With r2SCAN + spin-orbit coupling, we obtain for positive charge carriers (holes) in stannite-type CuZn₂GaSe₄ (remark: The undoped crystal's own electrons and holes change the coefficient by 10 μV/K or more up to 10¹⁸ per cm³ at 900 K, and the second set's often at heavier doping and lower temperature too. Those values hang on the gap, and on giving electrons and holes the same relaxation time. r2SCAN usually makes a gap too narrow. HSE06 gives these bands a gap of 1.73 eV) a peak thermoelectric power factor per relaxation time at 300 K of 14 ×10¹⁰ W/(m K² s), a peak thermoelectric power factor per relaxation time at 600 K of 40 ×10¹⁰ W/(m K² s) and a peak thermoelectric power factor per relaxation time at 900 K of 59 ×10¹⁰ W/(m K² s).